DFT results

## La2P (space group Pnnm)
r2SCAN results
bulk modulus: 33 GPa

## Sc₂O₂S (space group P3̄m1)
PET-OMat-S+D3(BJ) (machine-learned potential) results
bulk modulus: 142 GPa

## MnSb₂ (space group Pnnm)
PBEsol results
bulk modulus: 104 GPa

## NiRh₃Al₈ (space group Pm3̄m)
PET-OMat-S (machine-learned potential) results
bulk modulus: 121 GPa